Task: estimate the the Bethe-Salpeter equation (on r²SCAN's bands) result for InMg2RbCl6 (space group P21/m).
Answer: BSE binding energy of the lowest singlet exciton 0.826 eV, first bright exciton energy above S1 100 meV, total oscillator strength of the first bright excitonic transition 1.96 per nm³, oscillator strength of the first bright exciton along its strongest polarization direction 5.9 per nm³ and exciton energy difference E(S1) − E(T1) 1443.3 meV

Task: estimate the the Bethe-Salpeter equation (on r²SCAN's bands) result for TlAsF6 (thallium hexafluoroarsenate) (space group R-3) (gap: G0W0).
Answer: BSE binding energy of the lowest singlet exciton 1.948 eV, first bright exciton energy above S1 369 meV, total oscillator strength of the first bright excitonic transition 2.14 per nm³, oscillator strength of the first bright exciton along its strongest polarization direction 6.4 per nm³ and exciton singlet–triplet splitting 411.4 meV

Task: estimate the the Bethe-Salpeter equation (on r²SCAN's bands) result for RhLuCl6 (space group P312).
Answer: BSE binding energy of the lowest singlet exciton 2.095 eV, first bright exciton energy above S1 1585 meV, total oscillator strength of the first bright excitonic transition 0.31 per nm³ and exciton singlet–triplet splitting 416.1 meV

Q: What does the Bethe-Salpeter equation (on r²SCAN's bands) give for Na2Ti3O7 (sodium trititanate) (space group P21/m) (gap: G0W0)?
A: The BSE binding energy of the lowest singlet exciton is 1.237 eV, the first bright exciton energy above S1 is 355 meV and the energy difference ΔE between the first non-dark singlet state and the lowest singlet state is 202 meV.